{"formula": "non-crystalline SiCN hydrogenated to 39 at.% H (cell formula Si₃₆N₂₂C₂₈H₅₄)", "case": "reaction Si-C + CH3OH → Si-OCH3 + H-C of one molecule with one Si-C bond, for one representative 1.89 Å Si–C bond, attacked Si coordinated by 3 N and 1 C, leaving C by 2 H and 2 Si, at 107°, 110° and 115° to the breaking bond", "xc": "PBE0-D3(BJ) on r2SCAN+rVV10 geometries", "remark": "not checked against measurements; the glass is a bond-switching model", "relative energy ΔE of the reactant complex (free gas + empty glass = 0) [eV]": -0.58}
{"formula": "P2O5-SiO2 glass with an atomic ratio Si:P of 8:1 (model composition Si₃₂P₄O₇₄)", "case": "reaction P-O + H2O → P-OH + H-O of one molecule with one P-O bond, one site chosen for a low-lying TS, bond length 1.56 Å, attacked P neighbors: 4 O, leaving O neighbors: 1 P + 1 Si, P–O–Si angle: 153°", "xc": "r2SCAN on r2SCAN+rVV10 geometries", "remark": "not checked against measurements; the glass is a bond-switching model", "relative energy ΔE of the reactant complex (free gas + empty glass = 0) [eV]": -0.37}
{"formula": "amorphous SiO2", "case": "reaction Si-O + NH3 → Si-NH2 + H-O of one molecule with one Si-O bond, at one 1.63 Å bond picked as typical, with the attacked Si bonded to 4 O, and the leaving O to 2 Si at an angle of 125° to the bond", "xc": "PBE0-D3(BJ) on r2SCAN+rVV10 geometries", "remark": "not checked against measurements; a learned potential made the glass", "relative energy ΔE of the reactant complex (free gas + empty glass = 0) [eV]": -0.26}
{"formula": "porous organosilicate glass (SiCOH) with two methyl groups to three Si (modelled as Si27C18O45H54)", "case": "reaction Si-O + H2 → Si-H + H-O of one molecule with one Si-O bond, at one 1.64 Å bond picked for a low transition state and for a low product, with the attacked Si bonded to 3 O and 1 C, and the leaving O to 2 Si at an angle of 128° to the bond", "xc": "r2SCAN+rVV10", "remark": "not checked against measurements; the glass is a bond-switching model", "relative energy ΔE of the reactant complex (free gas + empty glass = 0) [eV]": 0.07}